Crystal & Space group & System & Theory & Atomic volume [A^3/atom] \\
\hline
TaNb2V2 & Cm & - & r²SCAN+SOC & 16 \\
Sc4In2C & I4/mmm & - & DFT (r2SCAN) & 21 \\
NaLi2AgI4 & No. 121 & -3% uniaxial strain along [110] & DFT-PBEsol & 35 \\
ZnO2 & Pa-3 & - & DFT (r2SCAN) & 10 \\
MgLaCd2 & Fm-3m & - & DFT-PBEsol & 25 \\
LaAlF6 & No. 225 & - & hybrid DFT (HSE06) & 18 \\
InMnGaF6 & P312 & -1.5% biaxial strain in the (0001) plane & DFT-PBEsol & 16 \\
Sr2Au & Pnnm & - & DFT (LDA) & 38 \\